Calculated properties

When the band of the Zr-O stretch of OH bonded to Zr (mixed with the motion of the slab's own bonds; one mode per cell) at the reacting site after the step Zr-O-H* + HfCl4 → Zr-O-HfCl3* + HCl (earlier: ZrCl4 binds at O-H and loses Cl as HCl, then H2O replaces the grafted group's Cl with OH, releasing HCl (three times)) on Q³ α-cristobalite SiO₂(101) surface (4.9 SiOH nm⁻²) (1.6 nm² supercell) is calculated with r2SCAN+rVV10 (remark: the product may have lower forms), the average interatomic distance in the bonds that stretch is 1.974 Å and the longitudinal Cartesian force constant between the bonded atoms is 17.9 eV/Å².